compound; space group; system; method; remark; result
monoclinic BPd6(13-3) surface; #15; -; DFT (PBEsol); -; surface energy 1.8 J/m2
orthorhombic Ag4La3Si4(114) surface; #71; -; RPBE; on (114), with the saddle 0.18 eV below the gas; barrier to splitting gaseous H2O in RPBE 0.00 eV
cubic BiMg2O4; #227; neutral bismuth monovacancy, Bi-rich; r2SCAN meta-GGA; -; formation energy 5.6 eV
BiCdS2Cl; Pnma; -; r2SCAN+rVV10; -; computed band gap 2.3 eV
rhombohedral RhSr2Zn; #160; -; r2SCAN+rVV10; -; formation energy -0.3 eV/atom
monoclinic Na2Ni3O5(10-2) surface; #12; -; r2SCAN+U+rVV10; -; surface energy 0.8 J/m2
orthorhombic FeIrMg(101) surface; #74; -; r2SCAN meta-GGA; -; "adsorption energy of O by r2SCAN -1.00 eV; adsorption energy of N by r2SCAN 0.06 eV; adsorption energy of N less that of O by r2SCAN 1.058 eV"
monoclinic Br8Na2Pb3; #12; -; r2SCAN+rVV10; -; "density 4.97 g/cm³; energy above competing phases 49 meV/atom; cohesive energy 3.04 eV/atom"